r²SCAN+D3(BJ) predicts that At2Mg (P-3m1, No. 164) has a formation energy of -1.2 eV per atom.
DFT-r2SCAN gives As2CaZn2 (P4/nmm, No. 129) (remark: doubtful: two programs disagree under PBEsol) a refractive index at 193 nm of 1.211.
DFT-r2SCAN predicts that Co4Ti5W (P4/mmm, No. 123) (under 2.5 GPa) has a density of states within about 0.2 eV of the Fermi level of 0.966 states/eV per atom.
DFT-PBEsol predicts that MgNa2S3SeZr (Pm, No. 6) has a lowest optical phonon at the zone centre (negative if imaginary) of 72.76 cm⁻¹.
DFT-PBEsol gives MgN2V (R-3m, No. 166) (↑↓↑↓ spin stacking of (11-20) planes) a magnetic moment of 0.0 μB per atom.
DFT (LDA) predicts that ordered LaTa0.5Nb0.5O4 (C2, No. 5) (remark: doubtful) has a hole mass (harmonic mean over directions) of 1.928 m_e.
optB88-vdW predicts that BaKMo6Se6 (P-6, No. 174) has a density of states within about 0.4 eV of the Fermi level of 0.304 states/eV per atom.
DFT-HSE06 gives HfIrSn (F-43m) (remark: doubtful: it includes the strain energy of another functional's geometry) an energy relative to the P-62m structure of 10.14 meV/atom.
DFT-PBEsol predicts that Pb2CdTe3 (I4/mmm) has a density of states within about 0.2 eV of the Fermi level of 0.148 states/eV per atom, a shear modulus (Hill average) of 23.61 GPa, a Young's modulus (Hill average) of 60.48 GPa, an elastic constant C11 of 73.11 GPa, an elastic constant C12 of 44.81 GPa and an elastic constant C13 of 15.75 GPa.
DFT-r2SCAN gives Au2CdGeS4 (Pmn21) a formation energy of -0.3 eV per atom.
PET-OMat-S (machine-learned potential) predicts that AgMnO2 (P-1, No. 2) has a bulk modulus of 107 GPa.
DFT-r2SCAN predicts that C2ClFLa2P4 (Pm, No. 6) (remark: doubtful: the gap is so narrow that the bands may be inverted) has a hole mass (harmonic mean over directions) of 0.298 m_e.
r²SCAN+rVV10 gives H8N2S2Si4 (C2/c, No. 15) ((100) biaxial strain, ε = -3%) an electron effective mass of 1.73 electron masses.
DFT-HSE06 gives Ba2H3N3Sr4 (C2/m, No. 12) a computed band gap of 2.6 eV.
WC gives a sheet of CoI2 a magnetic moment of 0.9 μB per atom.
DFT (LDA) predicts that ordered MoTaS1.5Te2.5 (P3m1, No. 156) has a density of states within about 0.4 eV of the Fermi level of 0.485 states/eV per atom and a largest spin moment on one atom of 0.000 μB.